{"formula": "W–F-terminated diamond (111) interface", "xc": "r2SCAN", "energy per unit interface area [J/m²]": -1.91}
{"formula": "CaSn₃–ZnTe (001) interface", "xc": "r2SCAN", "energy per unit interface area [J/m²]": -0.43}
{"formula": "RhTe₂–AlN (0001) interface", "xc": "r2SCAN", "energy per unit interface area [J/m²]": 2.13}
{"formula": "GdSi–c-BN (110) interface", "xc": "r2SCAN", "energy per unit interface area [J/m²]": 3.14}
{"formula": "Mo5Si3 on InGaP2(110)", "xc": "r2SCAN", "energy per unit interface area [J/m²]": 1.37}
{"formula": "LaB6 on InAlP2(001)", "xc": "r2SCAN", "energy per unit interface area [J/m²]": 0.81}
{"formula": "Hf2Si on AlGaN2(000-1)", "xc": "r2SCAN", "energy per unit interface area [J/m²]": -0.64}
{"formula": "YB₁₂–GaN (0001) interface", "xc": "r2SCAN", "energy per unit interface area [J/m²]": 0.50}
{"formula": "TaRu on Si(111)", "xc": "r2SCAN", "energy per unit interface area [J/m²]": -0.13}
{"formula": "HfIr₃–ZnO (0001) interface", "xc": "r2SCAN", "energy per unit interface area [J/m²]": -0.11}
{"formula": "In–AlAs (001) interface", "xc": "r2SCAN", "energy per unit interface area [J/m²]": 0.39}
{"formula": "Zr2Ga on GaN(0001)", "xc": "r2SCAN", "energy per unit interface area [J/m²]": -1.06}
{"formula": "Rh₂Si–Si (001) interface, with As segregation", "xc": "r2SCAN", "energy per unit interface area [J/m²]": 0.40}
{"formula": "CoGa₃–Ge (001) interface", "xc": "r2SCAN", "energy per unit interface area [J/m²]": 0.82}
{"formula": "Nb₆C₅–AlGaN₂ (000-1) interface", "xc": "r2SCAN", "energy per unit interface area [J/m²]": -0.78}
{"formula": "PdSn₃–AlP (001) interface", "xc": "r2SCAN", "energy per unit interface area [J/m²]": 0.56}
{"formula": "In–InP (110) interface", "xc": "r2SCAN", "energy per unit interface area [J/m²]": 0.41}
{"formula": "Er–4H-SiC (000-1) interface", "xc": "r2SCAN", "energy per unit interface area [J/m²]": 0.91}
{"formula": "CuAl–InP (001) interface", "xc": "r2SCAN", "energy per unit interface area [J/m²]": 0.84}
{"formula": "Ti₂Pd–SiGe (110) interface", "xc": "r2SCAN", "energy per unit interface area [J/m²]": 0.03}
{"formula": "α-FeSi₂–Si (001) interface, with Mg segregation", "xc": "r2SCAN", "energy per unit interface area [J/m²]": 1.03}
{"formula": "ScSn2 on Cd2SeTe(001)", "xc": "r2SCAN", "energy per unit interface area [J/m²]": -0.55}
{"formula": "Ni₃Ge–ZnO (10-10) interface", "xc": "r2SCAN", "energy per unit interface area [J/m²]": 1.55}
{"formula": "Ir–GaP (001) interface", "xc": "r2SCAN", "energy per unit interface area [J/m²]": 0.84}